optB88-vdW//rev-vdW-DF2 gives the reaction cyclo[C(CHC)CHCHCHCHCH]* → cyclo[C(CHC)CHCCHCHCH]* + H* on Ru(0001) (remark: the same calculation in rev-vdW-DF2 missed its lab check) a forward activation barrier from the adsorbed reactant of 0.93 eV.